First-principles data

gaseous WF3I3; ωB97X-D3(BJ); dipole moment: 1.47 D
zinc-blende SiGe, copper incorporated on the silicon sublattice, chemically ordered alloy, total spin moment of 1 μ_B in the 0 charge state and 0 μ_B in the -1 charge state; HISS (remark: the spin is unsure; this method missed its lab check); acceptor ionization energy (0/1-): 0.42 eV; (0/1-) level's depth below the conduction band minimum: 0.93 eV
(101) face of alpha-cristobalite SiO$_2$ carrying 4.9 hydroxyls per square nanometre as single silanols, C atom (in a molecule with no bond to the surface; bonded to 3 H and C; one of 2 alike) of intact adsorbed Et2S, adsorption density 0.61 nm⁻²; PBEsol ΔSCF on r2SCAN+rVV10 geometries (remark: not checked against measurements); core-level C 1s binding-energy shift (relative to C bonded to 3 H and C in gaseous Et2S): -0.48 eV
aqueous ionization of [Cr(C$_6$H$_6$O$_7$)(H$_2$O)$_4$]⁺ to [Cr(C$_6$H$_5$O$_7$)(H$_2$O)$_3$] and H⁺ accompanied by H$_2$O loss, ligand, in any protonation state: citrate; r2SCAN-D4/SMD//B3LYP-D4 with 12 explicit outer waters (remark: the same calculation in ωB97M-V/SMD missed its lab check; the method's mean absolute error on like measurements is 2.6 log units); acid dissociation exponent at 25 °C: -1.4
otherwise clean GaAs(110) surface, reaction Ga(C2H5)2* → GaC2H5* + H* + C2H4(g) (β-hydride elimination; the group's β H atom goes to a surface Ga atom that is three or more bonds from its site) at two bonded surface atoms (Ga-H and As-Ga(C2H5)2), 1.35 nm² surface cell; r2SCAN+rVV10; TS distance between the H and Ga atoms that become bonded: 1.97 Å; transition-state interatomic distance of the C–H bond broken in the reaction: 1.67 Å; transition-state interatomic distance of the Ga–C bond broken in the reaction, smaller of two values: 2.11 Å; R(Ga-C) in the transition-state geometry, longer of the two bonds broken: 2.38 Å; minimum possible magnitude of the imaginary frequency at the saddle point: 705 cm-1
reorganized form of the bare monoclinic ZrO$_2$ (001) facet after HCl adsorption to a coverage of 8.4 nm⁻², 1.07 nm² surface cell; r2SCAN+rVV10 (remark: a rebuilt layer, which a real surface needn't reach; from a provisional projection); ICOHP(H-O), mean for added H bonded to 1 O: -9.10 eV; ICOBI-derived mean bond order of H–O bonds formed by added H having 1 O in the first coordination shell: 0.73
aluminium nitride, boron incorporated on the aluminum sublattice adjacent to a vacant nitrogen site, net magnetization 0 μB (q = +1), 1 μB (q = 0); DD-r2SCAN; generalised configuration coordinate offset ΔQ between the +1 and 0 charge states: 1.10 amu^½ Å; maximum atomic displacement between charge states +1 and 0: 0.22 Å
aqueous conversion of [In(C3H4N2)2(OH)(H2O)3]²⁺ (octahedral, singlet, ligand bound by 2 ring N, protonated at ring N ×2) to [In(C3H4N2)2(OH)(H2O)2]²⁺ (trigonal bipyramidal, singlet, ligand bound by 2 ring N, protonated at ring N ×2), balanced by liquid water; ligand, in any protonation state: pyrazole; PBE0-D3(BJ)/SMD//B3LYP-D4 with no outer waters (remark: not checked against measurements); ΔG⦵ at 25 °C: 17.2 kJ/mol
amorphous In-Zn oxide (In:Zn = 2:1), O atom (bonded to 2 In and 2 Zn at 1.95 to 2.21 Å), defect-free, quenched sample 5; r2SCAN with semicore states (remark: such values missed their lab check; a learned potential made the glass); ¹⁷O NMR quadrupolar coupling parameter C_Q: 1.63 MHz
corundum (aluminium oxide), nickel interstitial defect, charge -1, spin 1/2, about C1 symmetry, nucleus: Al with 5 O at 1.83 to 2.07 Å and 1 Ni at 2.28 Å, 2.28 Å from the atom with the most spin; r2SCAN on HSE06 geometries (remark: this charge is never the stable one; the isotropic part lacks core polarization); a$_{iso}$(²⁷Al): 379 MHz; axial part b of the aluminum-27 hyperfine interaction (A∥ = A$_{iso}$ + 2b): 12.2 MHz
bulk BAs (F-43m) in which C substitutes for 3.12% of the B (N_C = 1.1×10²¹ cm⁻³), periodic dopants in charge state q = 0, undoped lattice parameters from r2SCAN, w/o SOC; LAK on r2SCAN geometries (remark: not checked against measurements); E$_F$ − E$_C$ (rigid-band approximation, undoped host at the same electron concentration): 0.292 eV; DOS at the Fermi level in the rigid-band approximation (undoped host, same electron density): 6.6e+21 per eV per cm³
Ba/Ta co-substituted Pca2₁ HfO$_2$ (Ba on 6.25% of cation sites, Ta on 12.5% of cation sites), relaxed lattice parameters and positions (zero stress), one Hf$_{26}$Ta$_4$Ba$_2$O$_{64}$ SQS, no configurational averaging; r²SCAN; direction-averaged clamped-strain static permittivity: 25.2; ε$_{aa}$(0) at fixed strain, a being the long axis: 22.3; κ along b (static, fixed strain): 28.0; polar-axis (c) static dielectric constant, strain-clamped: 25.4
TiSi2 (space group Fddd), Ir on Ti's site; RPBE on r2SCAN geometries (remark: not checked against measurements); Ir impurity formation energy, referenced to bulk Ir and bulk Ti: 0.68 eV
Si-rich a-SiN:H with 13 at.% H (Si$_{52}$N$_{56}$H$_{16}$ model), one H2 molecule; r2SCAN on r2SCAN+rVV10 geometries (remark: not checked against measurements; the glass is a bond-switching model; in some cells what the saddle joins is unconfirmed, or a lower path may be missing, or the top is approximate, as no saddle converged); activation energy for permeation, from the gas phase to the top of the easiest path through the glass (median of 5 cells): 1.69 eV; median diffusion activation energy E$_D$ (5 cells, maximum along the most favourable pathway through the glass, measured from the most stable site): 1.56 eV
gallium(III) nitride (space group P6$_3$mc, #186), N interstitial at the a+c mixed threading dislocation core, Burgers vector b = 1/3⟨11-23⟩, ξ ∥ [0001], glide plane (1$\bar{1}$00), most stable core structure found, defect spacing of 10.4 Å along the dislocation line; HSE06 on r2SCAN geometries (remark: not checked against measurements; the charge correction is unsure); charge transition level ε(+3/0) at the dislocation core, relative to the bulk VBM: 1.61 eV; charge transition level ε(0/-1) at the dislocation core, relative to the bulk VBM: 1.97 eV
ZrSi2 (space group Cmcm), interstitial S, another low site, S takes a site of Si and pushes that atom out, S next to 3 Si and 4 Zr, host Si displaced off the lattice sites, 0.42 Å from the nearest ideal Si site; r²SCAN; S LVM energy (lowest of 3 modes, fixed host): 22 meV; second-lowest of the three local vibrational mode energies of S (host atoms fixed): 23 meV; highest S vibrational frequency ħω in the rigid-lattice approximation: 32 meV
the gas-phase protolysis Ti(OH)3Br + H2O → Ti(OH)4 + HBr; transition-state theory with Eckart tunneling on CCSD(T)//ωB97X-D3(BJ) (remark: the same calculation in ωB97M-V missed its lab check on rates; its basis overbinds saddles with such heavy atoms, so the barrier is probably too low); base-10 logarithm of the limiting high-pressure rate constant k$_∞$ in cm³ molecule⁻¹ s⁻¹ at 100 °C: -17.1; base-10 logarithm of the limiting high-pressure rate constant k$_∞$ in cm³ molecule⁻¹ s⁻¹ at 200 °C: -16.4; base-10 logarithm of the limiting high-pressure rate constant k$_∞$ in cm³ molecule⁻¹ s⁻¹ at 300 °C: -15.9; base-10 logarithm of the limiting high-pressure rate constant k$_∞$ in cm³ molecule⁻¹ s⁻¹ at 400 °C: -15.6
adsorbed AlH(CH$_3$) on Al-terminated Al$_3$Ti(110) carrying 17.9 pre-adsorbed Ti per nm², surface cell area 1.4 nm²; rev-vdW-DF2 (remark: this method missed its lab check on clean surfaces; the program warned about an electronic state); energy of formation from Al(s) and CH$_4$(g): -2.30 eV; adsorption energy difference from the bare surface (positive if weaker): -2.13 eV
H$_2$(ads) → 2 H(ads) on Si-terminated tetragonal WSi$_2$(112), N precoverage 9.6 nm⁻², surface cell area 1.24 nm²; rev-vdW-DF2 (remark: this method missed its lab check on clean surfaces' barriers; the layer has a lower arrangement that the search missed; the surface itself rearranges; counts from the reactant's rearranged layer; the top may be too high, as its layer is in a higher form than the reactant's; may include a further rebuilding of the surface); saddle-point energy with respect to the gaseous reactant: 1.12 eV; transition-state destabilisation relative to the clean surface, both energies referenced to the gas (positive = less stable): 0.53 eV
a-Ga$_2$O$_3$, one Kr atom, most favorable site in one cell, center to nearest glass atom 0.7 Å before insertion, shortest contact after insertion 2.74 Å for Kr–O; rev-vdW-DF2 on r2SCAN+rVV10 geometries (remark: not checked against measurements; a learned potential made the glass; bonds of the glass change); binding energy of the dissolved species in the host (free gas as zero, negative if bound): 1.92 eV
niobium trialuminide (space group I4/mmm, #139), tI8 D0₂₂, stretched along [101] under uniaxial stress; r²SCAN; [010] lateral strain at a longitudinal tensile strain of 1%: -0.2 %; [010] lateral strain at a longitudinal tensile strain of 2.5%: -0.5 %; [010] lateral strain at a longitudinal tensile strain of 5%: -1.0 %; [010] lateral strain at a longitudinal tensile strain of 7.5%: -1.5 %; [010] lateral strain at a longitudinal tensile strain of 10%: -2.1 %; [010] lateral strain at a longitudinal tensile strain of 12.5%: -2.7 %
β-carborundum, gold incorporated on the silicon sublattice, net magnetization 2 μB (q = -1), 1 μB (q = -2); HSE06 (remark: the spin is unsure; such values missed their lab check); PL band width W(0 K) for hole capture by the -2 state: 0.29 eV
elemental silicon, gallium at a substitutional site adjacent to a nickel interstitial defect, charge 0, spin 1/2, about Cs symmetry, nucleus: Si with 4 Si at 2.34 to 2.36 Å, 4.47 Å from the atom with the most spin, mean of 2 alike; DD-PBE0 on HSE06 geometries; ∫(ρ↑ − ρ↓) dV over the atom's Voronoi cell: 0.021 electrons
clean (0001) surface of ruthenium, band of the W-Cl stretch of Cl bonded to Ru and W (one mode per cell) at the reacting site after the step WCl4* → WCl3* + Cl* (earlier: WCl5 dissociates at its bond to Cl), cell area 1.0 nm²; PBEsol (remark: such values missed their lab check in r2SCAN+rVV10; the product may have lower forms); ω$_{harm}$: 321 cm-1
aqueous cleavage of the Si-O bond of SiH(SiH3)2-OH (a cluster model of silicon) by OH⁻, explicit solvation by 3 further H2O, 1 mol dm⁻³ etchant, by an associative mechanism; DLPNO-CCSD(T)/CBS//B3LYP-D4 plus ωB97M-V/SMD solvation (remark: this method missed its lab check); ΔG(separated reactants → reactant complex) at 25 °C: -17.1 kJ/mol; ΔG‡(TS1) vs. separated reactants (Si–O formation, 25 °C): 39.5 kJ/mol; Gibbs free energy of the intermediate (adduct) relative to the separated reactants at 25 °C: 18.9 kJ/mol; G(TS2) − G(separated reactants) for Si–O bond breaking with H transfer at 25 °C: 39.9 kJ/mol; Gibbs free energy of the product complex relative to the separated reactants at 25 °C: -16.9 kJ/mol
amorphous In-Ga-Zn oxide (In:Ga:Zn = 1:1:2), Ga atom (bonded to 4 O; to 5 O without the defect; 2.48 Å from the defect) at an O vacancy (charge 0; the missing O was bonded to 1 In, 1 Ga and 2 Zn; nearest metals Zn at 1.8 Å, In at 1.9 Å, Zn at 1.9 Å, Ga at 2.5 Å and Zn at 3.4 Å); r²SCAN (remark: not checked against measurements; a learned potential made the glass; with the core hole its sign may differ); initial-state contribution to the Ga 1s binding energy shift from the average over Ga atoms in the defect-free film: 0.52 eV; ΔE$_B$(Ga 1s, initial state) with respect to the same site in the defect-free cell: 0.10 eV
gallium zinc oxide (amorphous, 1 Ga per 1 Zn), O atom (bonded to 1 Ga and 2 Zn; 3.86 Å from the defect) at interstitial H (charge +1; as a hydroxyl; nearest metals Zn at 2.4 Å, Zn at 2.5 Å, Zn at 2.5 Å, Ga at 3.0 Å and Zn at 3.0 Å); r²SCAN (remark: not checked against measurements; a learned potential made the glass; without the cell's charged background, about 0.2 eV higher per unit of positive charge; with the core hole its sign may differ); initial-state contribution to the O 1s binding energy shift from the average over O atoms in the defect-free film: -0.13 eV; ΔE$_B$(O 1s, initial state) with respect to the same site in the defect-free cell: 0.29 eV
interstitial H atom near the interface of Al$_2$SiO$_5$ with GaN(0001), a-Al$_2$SiO$_5$ on N-face GaN(000$\bar{1}$), interface 2, 3.3 Å into the a-Al$_2$SiO$_5$, 1 O neighbours for q = +1, 2 Al for q = -1; HSE06 (remark: one site in one model); total spin moment in charge state 0: 1 μ_B; intrinsic atomic orbital charge, H atom, q = 0: 0.04 e; largest atomic Hirshfeld spin population, on H, charge state 0: 0.68 μ_B
indium zinc oxide (amorphous, 1 In per 5 Zn), O atom (bonded to 1 In and 3 Zn; 3.49 Å from the defect) at interstitial H (charge -1; as H on metal; nearest metals Zn at 1.7 Å, Zn at 1.7 Å, Zn at 2.9 Å, Zn at 3.1 Å and Zn at 3.2 Å); HSE06 on r2SCAN geometries (remark: such values missed their lab check; a learned potential made the glass; usually not the lowest form at this charge); ¹⁷O NMR quadrupolar coupling parameter C_Q: -2.57 MHz
Pca21 HfO$_2$ with S replacing 1.56% of the anions, no external stress, supercell composition Hf$_{32}$O$_{63}$S; PBEsol (remark: not checked against measurements); VRH bulk modulus: 215 GPa; isotropic aggregate shear modulus, (G$_V$ + G$_R$)/2: 110 GPa
gaseous IrCp, name: (cyclopentadienyl)iridium; G0W0@ωB97X-D3(BJ)//ωB97X-D3(BJ) (remark: not checked against measurements); BE of occupied level 13 (levels counted from the highest, degeneracies grouped): 14.0 eV; BE of occupied level 14 (levels counted from the highest, degeneracies grouped): 14.2 eV; BE of occupied level 15 (levels counted from the highest, degeneracies grouped): 17.8 eV; BE of occupied level 16 (levels counted from the highest, degeneracies grouped): 18.2 eV; BE of occupied level 17 (levels counted from the highest, degeneracies grouped): 22.7 eV; BE of occupied level 18 (levels counted from the highest, degeneracies grouped): 27.1 eV
indium gallium oxide (amorphous, 2 In per 1 Ga), In atom (neighbours O at 2.05, 2.11, 2.14, 2.22 and 2.23 Å; nearest metal In at 3.22 Å; 2.34 Å from the defect) at an O vacancy (charge +2; the missing O was bonded to 4 In; nearest metals In at 2.2 Å, In at 2.3 Å, In at 2.3 Å, In at 2.5 Å and In at 3.6 Å); HSE06 ΔSCF on r2SCAN geometries (remark: not checked against measurements; a learned potential made the glass; without the cell's charged background, about 0.2 eV higher per unit of positive charge); XPS chemical shift ΔE$_b$ of the In 3d level relative to its mean in the defect-free film: 0.39 eV